As2LuPZn3 in P-6m2 was studied in LDA, where its calculated Eg equals 0.62 eV.
Experimentally, Zr3N4 (phase not stated) has a refractive index of 3.2. zirconium(IV) nitride (Zr3N4) in I-43d was studied in PBEsol, where its lowest ω_opt(Γ) (< 0 if imaginary) equals 60.23 cm⁻¹, its average electronic part of the relative permittivity equals 7.371, its polarization-averaged long-wavelength refractive index equals 2.715 and its birefringence (ne − no) equals 0.000.